Computed values

AlGa2In3N6 [No. 3], neutral vacancy on the N sublattice (VN) (next to 2 Ga and 2 In), simulation box of 24 atoms / optPBE-vdW (remark: doubtful) / theoretical widest gap near the Fermi level: 1.298 eV
SnHf3S4Se4 [No. 156], Br substitutional on S (BrS) (site 2 of 4), 1 out of 12 / HSE06+D3(BJ) / theoretical widest gap near the Fermi level: 1.063 eV / theoretical gap between filled and empty levels: 0.000 eV
Ga3Al3As4Sb2 [Pmm2] / HSE06 / theoretical widest gap near the Fermi level: 1.201 eV / theoretical gap between filled and empty levels: 1.201 eV
ordered Sr0.5Ca0.5PbTe2 [No. 10], Al substitutional on Pb (AlPb) (site 1 of 2), 1 out of 8 / PBEsol (remark: doubtful) / theoretical widest gap near the Fermi level: 0.637 eV